* SrMg3O4 (Pm-3m): HSE06@PBE calculated band gap Eg 3.82 eV
* beta-brass (CuZn) (Pm-3m): PBEsol a 2.908 Å, D_calc 8.701 g/cm^3, average nearest-neighbor distance ⟨dNN⟩ 2.519 Å, minimum first-shell distance around Cu 2.519 Å, longest Cu bond length in the first coordination shell 2.519 Å [expt.: a = 2.95 Å (β' (β-brass), CsCl type, 298 K), density = 8.32 g/cm³ (zhanghengite, calculated from X-ray cell)]